compound & space group & case & method & remark & result \\
\hline
AlF adlayer on the Mo(110) surface & - & slab area 1.12 × 10⁻¹⁴ cm² per cell & rev-vdW-DF2 & lies above a mixture of thinner and denser layers in rev-vdW-DF2 & work function for an areal density of 3.6 adsorbates per nm² 4.78 eV; average net Bader charge on each adsorbate at 3.6 nm^-2 0.42 e; work function for an areal density of 5.3 adsorbates per nm² 5.16 eV; average net Bader charge on each adsorbate at 5.3 nm^-2 0.42 e; work function for an areal density of 8.9 adsorbates per nm² 4.77 eV; average net Bader charge on each adsorbate at 8.9 nm^-2 0.36 e \\
an adlayer of atomic H on Si/Ti-terminated C54-TiSi2(131) (axes a < b < c) & - & 1.11 nm² cell & rev-vdW-DF2 & - & work function for an areal density of 16.3 adsorbates per nm² 4.61 eV; average net Bader charge on each adsorbate at 16.3 nm^-2 -0.58 e \\
initially bare Ru(0001), after adsorbing 5.3 O per nm² & - & 0.76 nm² cell & RPBE//r2SCAN+rVV10 & r2SCAN+rVV10 missed its lab check on level shifts & work function 5.20 eV; work function change relative to the unmodified surface 0.41 eV \\
Pt & Fm$\bar{3}$m, No. 225 & free-standing 1.76 nm thick (100) film, 9-layer slab & r2SCAN on rescaled PBEsol geometries & this method missed its lab check on elements' work functions & work function 5.73 eV \\
Ir(111), with a quarter layer of O in fcc hollows (2×2), after adsorbing 3.9 Cl per nm² & - & periodic surface cell, 1.02 nm² in area & r2SCAN+rVV10 & this method missed its lab check on level shifts & work function 6.64 eV; work function change relative to the unmodified surface 0.88 eV \\
bare Cu(111) & - & full inhibitor layer of methanesulfonic acid (bound by MeSO3H → CH3SO3* + ½ H2), 1.48 nm² cell, 5.4 molecules per nm² & r2SCAN+rVV10 & - & work function 4.06 eV \\